DFT results

compound & space group & method & remark & highest phonon wavenumber at q = 0 (without LO–TO splitting) [cm^-1] \\
\hline
Ba$_2$TaSnO$_6$ & P4/mmm & DFT-HSE06 & without LO-TO splitting & 641 \\